Calculated properties

With DFT (r2SCAN), we obtain for CaBeGe in P-6m2, hexagonal a calculated energy band gap of 0.00 eV.